- reactant complex of the gas-phase ligand exchange Ir(EtCp)(chd) + AlH3 → IrH(chd) + AlH2(EtCp), singlet; chd: 1,3-cyclohexadiene: ωB97X-D3(BJ) Ir-C bond length (bond that breaks during the reaction) 2.21 Å, Mayer bond order of the Ir–C bond broken in the reaction 2.06, Al-H bond length (bond that breaks during the reaction) 1.60 Å, Mayer bond order of the Al–H bond broken in the reaction 0.94, Ir–H separation for the bond created by the reaction 3.46 Å, Ir-H MBO (bond formed on reaction) 0.00